At the DFT-r2SCAN level, AlSn<sub>4</sub>Sr<sub>2</sub>Zn<sub>3</sub> in #115 shows a shortest Zn–Sn bond length of 2.62 Å, a shortest Al–Sn bond length of 2.78 Å and a shortest Sr–Zn bond length of 3.57 Å.
According to r2SCAN+rVV10, Ca<sub>8</sub>Sb<sub>6</sub>Sr in #148 has a shortest Ca–Sb bond length of 3.06 Å and a shortest Sr–Sb bond length of 3.45 Å.
At the DFT-r2SCAN level, CaLaNS in #160 shows a shortest La–N bond length of 2.50 Å, a shortest Ca–N bond length of 2.74 Å and a shortest Ca–S bond length of 2.78 Å.
At the DFT-r2SCAN level, F<sub>6</sub>KNaNb in #15 shows a shortest Nb–F bond length of 1.98 Å, a shortest Na–F bond length of 2.29 Å and a shortest K–F bond length of 2.66 Å.
According to DFT-r2SCAN, FeRu4Al5 in P4/mmm has a shortest Ru–Al bond length of 2.51 Å and a shortest Fe–Al bond length of 2.57 Å.
According to DFT-r2SCAN, GeIr<sub>4</sub>Si<sub>3</sub> in #6 has a shortest Ir–Si bond length of 2.39 Å and a shortest Ir–Ge bond length of 2.46 Å.
At the r2SCAN+rVV10 level, C<sub>12</sub>H<sub>12</sub>CoN<sub>4</sub>O<sub>4</sub> in #15 shows a shortest N–H bond length of 1.01 Å, a shortest C–H bond length of 1.08 Å, a shortest C–O bond length of 1.24 Å, a shortest C–N bond length of 1.35 Å and a shortest Co–O bond length of 2.08 Å.
According to r2SCAN+rVV10, Pb3Sn2GeTe6 in C2/m has a shortest Ge–Te bond length of 3.03 Å, a shortest Sn–Te bond length of 3.13 Å and a shortest Pb–Te bond length of 3.21 Å.